DFT results

- amorphous oxide with a metal composition of In:Ga:Zn = 1:1:4, O atom (bonded to 1 In and 3 Zn; 3.82 Å from the defect) at interstitial H (charge -1; as a hydroxyl; nearest metals Zn at 2.5 Å, Zn at 2.5 Å, Zn at 2.5 Å, Zn at 2.6 Å and Zn at 3.1 Å): r²SCAN (remark: such values missed their lab check; a learned potential made the glass; metals trap two of the electrons, and in HSE06 such forms are almost never as stable as charge +1) ¹⁷O C_Q 1.30 MHz, electric field gradient asymmetry parameter 0.78
- SiN(ads) → N(ads) + Si(ads) on δ-Ni2Si(100) (Ni-terminated, cell axes b < a < c): harmonic transition-state theory on optB88-vdW//rev-vdW-DF2 (remark: the same calculation in rev-vdW-DF2 missed its lab check on barriers; the surface itself rearranges) log10 of the reverse reaction rate per site in s⁻¹ at unit coverages and 300 °C 7.7
- fourth intermediate in the aqueous cleavage of the Ge-Si bond of Ge(SiH3)F2-SiH3 (a cluster model of SiGe) by HF2⁻, 3 further explicit waters, etchant at 1 mol/L, associative path; at this point: with the bond broken and a new group on the center: ωB97M-V/SMD//B3LYP-D4 IAO net charge q(Ge) of the central atom 1.47 e, net atomic charge of the leaving Si from IAO population analysis -0.27 e
- amorphous In2O3, O atom (neighbours In at 2.09 Å (which has 6 O), In at 2.15 Å (6 O), In at 2.18 Å (6 O), In at 2.32 Å (6 O)), defect-free, quenched sample 2, 1 eV broadening, energy scale calibrated to ZnO's measured peak: r2SCAN with a full core hole (remark: such values missed their lab check; a learned potential made the glass) oxygen K-edge XAS onset (0.25 Mb cross-section threshold) 531.51 eV, spectral centroid E_c of the oxygen K-edge absorption in the range 528 to 548 eV 538.25 eV, O K-edge XAS peak position (1st of 2 peaks) 533.9 eV, O K-edge XAS peak position (peak 2 of 2) 538.0 eV